Cd2TeS (space group P-4m2, #115)
functional: GW (G0W0 from PBE)
calculated VBM–CBM gap: 0.98 eV

ScTeCl, freestanding sheet
functional: PET-MAD-S 1.6 (machine-learned potential)
formation energy per atom: -1.62 eV atom⁻¹

Ta2Nb (space group P-3m1, #164)
functional: MACE-MPA-0 (machine-learned potential)
atomic volume: 18.8 Å^3/atom

TaScBa2O6 (space group P4/mmm, #123), P4/mmm order with 67% unlike pairs
functional: SCAN
remark: doubtful
hole eff. mass (directional harmonic avg.): 0.746 m₀

Ni3MgO4 (space group R-3m, #166), at 1.5 GPa
functional: PBEsol
unit-cell edge length a: 5.840 angstrom
unit-cell edge length c: 7.128 angstrom
mass density: 6.256 g cm⁻³
mean nearest-neighbor separation: 2.062 angstrom
min. Ni–1NN distance: 2.062 angstrom
first-shell Ni bond distance (max.): 2.062 angstrom

Ni4CoSi10 (space group I4/m, #87), +2% biaxial strain in the (001) plane
functional: PBEsol
atomic volume: 13.0 Å^3/atom

Ni6PtMn (space group Pmm2, #25)
functional: r²SCAN
total magnetic moment per atom: 1.05 Bohr magnetons per atom

Ta2AgLiO6 (space group R32, #155)
functional: PBEsol
atomic volume: 11.4 Å^3/atom